KInMo2O8 [Pnma]
functional: DFT (r2SCAN)
electronic band gap at the r2SCAN level without SOC: 4.24 eV

CsKLiI3 [Cmcm]
functional: DFT (r2SCAN)
electronic band gap at the r2SCAN level without SOC: 4.64 eV

YSiBO5 [P3121]
functional: DFT (r2SCAN)
electronic band gap at the r2SCAN level without SOC: 5.63 eV

Sr(OH)Br [C2/m]
functional: DFT (r2SCAN)
electronic band gap at the r2SCAN level without SOC: 5.05 eV